* amorphous Ga-Zn oxide (Ga:Zn = 5:1), O atom (bonded to 3 Ga; 3.29 Å from the defect) at an O vacancy with one H 3.9 Å away (charge -1; as H on metal; the missing O was bonded to 2 Ga and 2 Zn; the metals nearest to the vacant site are Ga at 1.4 Å, Ga at 1.7 Å, Ga at 2.1 Å, Ga at 3.0 Å and Ga at 3.6 Å): r²SCAN (remark: not checked against measurements; a learned potential made the glass; metals trap two of the electrons; without the cell's charged background, about 0.2 eV higher per unit of positive charge; with the core hole its sign may differ) O 1s XPS binding energy shift (initial-state approximation) referenced to the mean of all O sites in the defect-free film 0.50 eV, O 1s binding energy shift in the initial-state approximation, relative to the same atom without the defect 0.33 eV
* amorphous indium gallium zinc oxide with an atomic ratio of In:Ga:Zn = 2:3:1, O atom (bonded to 2 In and 1 Ga; 2.21 Å from the defect) at interstitial H (charge +1; as a hydroxyl; nearest metals Ga at 2.5 Å, In at 2.6 Å, In at 2.8 Å, In at 2.8 Å and In at 3.1 Å): r²SCAN (remark: not checked against measurements; a learned potential made the glass; without the cell's charged background, about 0.2 eV higher per unit of positive charge; with the core hole its sign may differ) O 1s XPS binding energy shift (initial-state approximation) referenced to the mean of all O sites in the defect-free film -0.04 eV, O 1s binding energy shift in the initial-state approximation, relative to the same atom without the defect 0.02 eV
* amorphous In-Ga-Zn oxide (In:Ga:Zn = 1:3:6), O atom (bonded to 4 Zn; 3.10 Å from the defect) at an O vacancy holding one H (charge -1; as H on metal; the missing O was bonded to 2 Ga and 1 Zn; nearest metals Ga at 1.7 Å, Zn at 1.9 Å, Ga at 2.5 Å, Zn at 3.2 Å and Ga at 3.3 Å): r²SCAN (remark: not checked against measurements; a learned potential made the glass; it may ionize in a larger cell; metals trap two of the electrons, and in HSE06 such forms are almost never as stable as charge +1; without the cell's charged background, about 0.2 eV higher per unit of positive charge; with the core hole its sign may differ) O 1s XPS binding energy shift (initial-state approximation) referenced to the mean of all O sites in the defect-free film 0.12 eV, O 1s binding energy shift in the initial-state approximation, relative to the same atom without the defect -0.05 eV
* amorphous Ga-Zn oxide (Ga:Zn = 1:5), O atom (bonded to 1 Ga and 2 Zn; 2.51 Å from the defect) at an O vacancy (charge +2; the missing O was bonded to 1 Ga and 3 Zn; nearest metals Zn at 2.0 Å, Zn at 2.4 Å, Zn at 2.6 Å, Ga at 2.6 Å and Zn at 3.0 Å): r²SCAN (remark: not checked against measurements; a learned potential made the glass; without the cell's charged background, about 0.2 eV higher per unit of positive charge; with the core hole its sign may differ) O 1s XPS binding energy shift (initial-state approximation) referenced to the mean of all O sites in the defect-free film 0.14 eV, O 1s binding energy shift in the initial-state approximation, relative to the same atom without the defect 0.08 eV
* amorphous gallium zinc oxide with an atomic Ga:Zn ratio of 1:1, O atom (bonded to 2 Ga and 1 Zn; 2.47 Å from the defect) at an O vacancy holding two H (charge 0; as two H on metals; the missing O was bonded to 2 Ga and 1 Zn; nearest metals Ga at 1.8 Å, Ga at 1.9 Å, Zn at 2.4 Å, Zn at 2.6 Å and Ga at 3.4 Å): r²SCAN (remark: not checked against measurements; a learned potential made the glass; includes a lasting rearrangement of the glass; with the core hole its sign may differ) O 1s XPS binding energy shift (initial-state approximation) referenced to the mean of all O sites in the defect-free film -0.01 eV, O 1s binding energy shift in the initial-state approximation, relative to the same atom without the defect -0.18 eV
* amorphous In2O3, O atom (bonded to 3 In; 3.83 Å from the defect) at an O vacancy with one H 2.1 Å away (charge -1; as H on metal; the missing O was bonded to 3 In; the metals nearest to the vacant site are In at 1.6 Å, In at 1.8 Å, In at 2.1 Å, In at 3.6 Å and In at 3.8 Å): r²SCAN (remark: not checked against measurements; a learned potential made the glass; it may ionize in a larger cell; metals trap two of the electrons, and in HSE06 such forms are almost never as stable as charge +1; without the cell's charged background, about 0.2 eV higher per unit of positive charge; with the core hole its sign may differ) O 1s XPS binding energy shift (initial-state approximation) referenced to the mean of all O sites in the defect-free film -0.54 eV, O 1s binding energy shift in the initial-state approximation, relative to the same atom without the defect -0.02 eV
* amorphous indium zinc oxide with an atomic In:Zn ratio of 1:5, O atom (bonded to 1 In and 3 Zn; 2.70 Å from the defect) at interstitial H (charge +1; as a hydroxyl; nearest metals Zn at 2.2 Å, Zn at 2.4 Å, Zn at 2.4 Å, Zn at 2.7 Å and In at 2.7 Å): r²SCAN (remark: not checked against measurements; a learned potential made the glass; includes a lasting rearrangement of the glass; without the cell's charged background, about 0.2 eV higher per unit of positive charge; with the core hole its sign may differ) O 1s XPS binding energy shift (initial-state approximation) referenced to the mean of all O sites in the defect-free film 0.18 eV, O 1s binding energy shift in the initial-state approximation, relative to the same atom without the defect -0.05 eV
* amorphous In-Ga-Zn oxide (In:Ga:Zn = 1:4:1), O atom (bonded to 2 In and 1 Ga; 3.37 Å from the defect) at interstitial H (charge -1; as a hydroxyl; nearest metals Ga at 2.4 Å, Ga at 2.5 Å, In at 2.5 Å, Ga at 3.3 Å and Ga at 3.5 Å): r²SCAN (remark: not checked against measurements; a learned potential made the glass; the structure isn't a minimum in HSE06; metals trap two of the electrons, and in HSE06 such forms are almost never as stable as charge +1; includes a lasting rearrangement of the glass; without the cell's charged background, about 0.2 eV higher per unit of positive charge; with the core hole its sign may differ) O 1s XPS binding energy shift (initial-state approximation) referenced to the mean of all O sites in the defect-free film 0.14 eV, O 1s binding energy shift in the initial-state approximation, relative to the same atom without the defect 0.01 eV
* amorphous indium zinc oxide with an atomic In:Zn ratio of 1:3, O atom (of a hydroxyl; neighbours Zn at 2.00 Å (which has 4 O), Zn at 2.01 Å (4 O), Zn at 2.07 Å (5 O); H at 0.968 Å; 0.97 Å from the defect) at an O vacancy holding two H (charge +2; as one H on metal and a hydroxyl; the missing O was bonded to 3 In and 1 Zn; nearest metals Zn at 1.7 Å, In at 2.0 Å, In at 2.6 Å, In at 3.0 Å and In at 3.6 Å): r²SCAN (remark: not checked against measurements; a learned potential made the glass; without the cell's charged background, about 0.2 eV higher per unit of positive charge; with the core hole its sign may differ) O 1s XPS binding energy shift (initial-state approximation) referenced to the mean of all O sites in the defect-free film 1.19 eV, O 1s binding energy shift in the initial-state approximation, relative to the same atom without the defect 1.44 eV
* amorphous indium zinc oxide with an atomic In:Zn ratio of 2:1, O atom (bonded to 2 In and 2 Zn; 3.52 Å from the defect) at an O vacancy holding one H (charge +1; as H on metal; the missing O was bonded to 3 In and 1 Zn; nearest metals In at 2.0 Å, Zn at 2.2 Å, In at 2.2 Å, In at 2.7 Å and Zn at 3.3 Å): r²SCAN (remark: not checked against measurements; a learned potential made the glass; without the cell's charged background, about 0.2 eV higher per unit of positive charge; with the core hole its sign may differ) O 1s XPS binding energy shift (initial-state approximation) referenced to the mean of all O sites in the defect-free film 0.23 eV, O 1s binding energy shift in the initial-state approximation, relative to the same atom without the defect 0.12 eV
* amorphous indium gallium oxide with an atomic In:Ga ratio of 1:2, O atom (bonded to 1 In and 2 Ga; 3.62 Å from the defect) at interstitial H (charge -1; as H on metal; nearest metals Ga at 1.8 Å, In at 2.0 Å, In at 2.1 Å, Ga at 3.0 Å and Ga at 3.6 Å): r²SCAN (remark: not checked against measurements; a learned potential made the glass; usually not the lowest form at this charge; without the cell's charged background, about 0.2 eV higher per unit of positive charge; with the core hole its sign may differ) O 1s XPS binding energy shift (initial-state approximation) referenced to the mean of all O sites in the defect-free film 0.50 eV, O 1s binding energy shift in the initial-state approximation, relative to the same atom without the defect 0.06 eV
* amorphous indium gallium zinc oxide with an atomic ratio of In:Ga:Zn = 1:2:1, O atom (bonded to 1 In, 1 Ga and 1 Zn; 3.26 Å from the defect) at interstitial H (charge -1; as H on metal; nearest metals Zn at 1.6 Å, Zn at 1.8 Å, Zn at 2.9 Å, In at 3.3 Å and Ga at 3.5 Å): r²SCAN (remark: not checked against measurements; a learned potential made the glass; usually not the lowest form at this charge; includes a lasting rearrangement of the glass; without the cell's charged background, about 0.2 eV higher per unit of positive charge; with the core hole its sign may differ) O 1s XPS binding energy shift (initial-state approximation) referenced to the mean of all O sites in the defect-free film -0.18 eV, O 1s binding energy shift in the initial-state approximation, relative to the same atom without the defect 0.06 eV